Simulation summary

According to HSE06, Ir incorporated on the Al sublattice (Ir_Al) in aluminium nitride (charge 0, spin 1, about C3v symmetry, nucleus: N with 3 Al at 1.90 Å and 1 Ir at 2.06 Å, 2.06 Å from the atom with the most spin) has an a_iso(¹⁴N) of -0.62 MHz, a ¹⁴N anisotropic hyperfine constant b (A∥ = a + 2b) of -0.82 MHz, a ¹⁴N nuclear quadrupole coupling constant of 3.19 MHz, a quadrupole asymmetry parameter of 0.00, a Voronoi atomic spin population ρ of 0.029 electrons and an atomic p spin population ρp (PAW sphere) of 0.004 electrons.